First-principles data

1. Pd7Fe [No. 225]: PBEsol average DOS within approximately ±0.4 eV of the Fermi level 1.243 states/eV per atom, DOS spin polarization near EF -32.12 %, maximum local spin moment 3.311 μB
2. Bi3CuLa5 [No. 193], Hf atom occupying a La lattice site (8-fold site), 1 in 20: SG4 average DOS within approximately ±0.4 eV of the Fermi level 1.016 states/eV per atom
3. SnSi5 [Cmc21]: LDA average DOS within approximately ±0.4 eV of the Fermi level 0.068 states/eV per atom
4. Ru2La2GeSi [No. 99], neutral Ge on the Si site, 24-atom cell: MVS average DOS within approximately ±0.4 eV of the Fermi level 0.676 states/eV per atom
5. Al2ZnCu4Ti [No. 123], Li atom occupying a Zn lattice site, 1 in 4: HSE06 average DOS within approximately ±0.4 eV of the Fermi level 0.285 states/eV per atom
6. VMoO5 [P4/n], Sb substituting for Mo, 1 in 4: r2SCAN average DOS within approximately ±0.4 eV of the Fermi level 0.157 states/eV per atom, DOS spin polarization near EF 99.89 %, total spin moment ms of the cell 3 μB, maximum local spin moment 0.549 μB
7. CaPdAu [C2/m], Cu substituting for Au, 1 in 12: HSE06 average DOS within approximately ±0.4 eV of the Fermi level 0.282 states/eV per atom
8. SnInNi3S2 [No. 166], Ge atom occupying an In lattice site, 1 in 4: HSE06 average DOS within approximately ±0.4 eV of the Fermi level 0.284 states/eV per atom